Crystal & System & Functional & Mean distance between bonded palladium and oxygen atoms [Å] & Mean distance between bonded palladium and nitrogen atoms [Å] & Shortest F···H contact between neighbouring molecules [Å] & Smallest intermolecular F–F separation [Å] & Shortest F···C contact between neighbouring molecules [Å] & Smallest intermolecular Pd–Pd separation [Å] \\
\hline
solid Pd(C11H5F6N2)(hfac) (C11H5F6N2 has SMILES FC(F)(F)c1cc(C(F)(F)F)c(-c2ccccn2)[n-]1) & molecular crystal, space group P-1, 8 formula units per primitive cell & rev-vdW-DF2 & 2.003 & 2.003 & 2.30 & 2.57 & 2.89 & 3.32 \\